[r²SCAN+rVV10] Fd-3m Pd13Te3(110) on P-4m2 CdZnTe2(100) [zincblende (110)]: shortest interatomic distance across the interface = 2.43 Å, interfacial dipole shift = 0.601 eV
[r²SCAN+rVV10] hexagonal MoP(0001) on monoclinic AlWO4(20-1): shortest interatomic distance across the interface = 2.09 Å, interfacial dipole shift = -1.36 eV
[r²SCAN+rVV10 with HSE06 band edges] Ia-3 In2O3(110) on Ia-3 Y2O3(110): valence band lineup (In2O3 measured from Y2O3) = 0.162 eV, conduction band lineup (In2O3 measured from Y2O3) = -2.91 eV
[a dielectric-dependent hybrid+SOC] LaAl0.75Sc0.25O3/AgTa0.5Sb0.5O3 on LaAl0.75Sc0.25O3(001): valence band lineup (LaAl0.75Sc0.25O3 measured from AgTa0.5Sb0.5O3) = -0.478 eV, calculated energy gap of LaAl0.75Sc0.25O3 = 5.93 eV, calculated energy gap of AgTa0.5Sb0.5O3 = 3.78 eV
[r²SCAN+rVV10 with HSE06 band edges] film of rhombohedral RbLuS2(10-14) on tetragonal Ba4As2O(101): valence band lineup (RbLuS2 measured from Ba4As2O) = -1.43 eV, conduction band lineup (RbLuS2 measured from Ba4As2O) = 0.669 eV
[r²SCAN+rVV10] tetragonal LaOCl(001) on rhombohedral double perovskite Ba2BiSbO6(11-20), coincidence cell 3: work of interfacial separation = 0.545 J/m2, shortest interatomic distance across the interface = 2.65 Å, interfacial dipole shift = 0.973 eV
[PBEsol] tetragonal AuNiTi [I4mm], partner: Zn(0001): interfacial work of adhesion W_a to (0001)-oriented zinc, computed with the PBEsol functional = 2.39 J/m2
[r²SCAN+rVV10] tetragonal CuAl2(101) on cubic RbI(100) (remark: this method failed a lab check: work of separation): work of interfacial separation = 0.263 J/m2
[r²SCAN+rVV10] P-62m Pd2Si(11-21) on Pm-3m TmMg(110): work of interfacial separation = 3.00 J/m2, shortest interatomic distance across the interface = 2.60 Å, work function difference (Pd2Si minus TmMg) = 1.25 eV
[r²SCAN+rVV10] orthorhombic LaYO3(110) on layered LiNbO2(0001): work of interfacial separation = 1.40 J/m2, shortest interatomic distance across the interface = 1.78 Å, interfacial dipole shift = 0.431 eV
[r²SCAN+rVV10 with HSE06 band edges] film of 3C-Ag(110) on tetragonal AlGaAs2(100) [zincblende (110)], coincidence cell 4 (remark: this method failed a lab check: a barrier's change between two metals on one substrate): n-SBH = 1.08 eV, p-SBH = 0.668 eV
[r2SCAN] monoclinic Al6La4O15 [C2/c]: volume = 13.5 Å³ per atom